Calculated properties

formula; space group; theory; theoretical band gap [eV]
CrInCs₂I₆; Fm3̄m; HSE06; 0.92